Computed values

[DFT (r2SCAN)] Ti-doped polar orthorhombic ZrO2 (Pca2₁) with Ti on 6.25% of cation sites, (001)-oriented film at +1% epitaxial strain, biaxial, one Zr30Ti2O64 special quasirandom structure, uniform switching through the Pbcm phase, oxygen ions passing through the cation planes (remark: the same calculation in r2SCAN+rVV10 missed its lab check; real films switch at far lower fields): forward intrinsic coercive field (maximum-slope estimate from the switching path) = 14.0 MV/cm, intrinsic coercive field from the maximum slope of the switching path, backward = 14.0 MV/cm
[DFT (PBEsol)] Y,Nb-codoped polar orthorhombic ZrO2 (Pca2₁) with 6.25% Y and 6.25% Nb on the cation sites, zero external stress, one special quasi-random Zr28Y2Nb2O64 cell, domain-wall-free switching with interchange of the spacer and polar layers (remark: the same calculation in r2SCAN+rVV10 missed its lab check; real films switch at far lower fields): forward intrinsic coercive field (maximum-slope estimate from the switching path) = 8.5 MV/cm, intrinsic coercive field from the maximum slope of the switching path, backward = 9.8 MV/cm
[DFT-LDA] ZrO2 in space group Pca2₁ (No. 29), film orientation (111), biaxial strain +1%, switching mode uniform, path via tetragonal (remark: the same calculation in r2SCAN+rVV10 missed its lab check; real films switch at far lower fields): forward intrinsic coercive field (maximum-slope estimate from the switching path) = 10.4 MV/cm, intrinsic coercive field from the maximum slope of the switching path, backward = 10.4 MV/cm
[DFT (PBEsol)] Pca2₁ ZrO2 with 6.25% Sc on cation sites, compensated by vacancies on 1.56% of O sites, (111)-oriented film at +2% epitaxial strain, biaxial, one Zr30Sc2O63 special quasirandom structure, uniform switching through the Pbcm phase, oxygen ions passing through the cation planes (remark: the same calculation in r2SCAN+rVV10 missed its lab check; real films switch at far lower fields): forward intrinsic coercive field (maximum-slope estimate from the switching path) = 15.7 MV/cm, intrinsic coercive field from the maximum slope of the switching path, backward = 16.0 MV/cm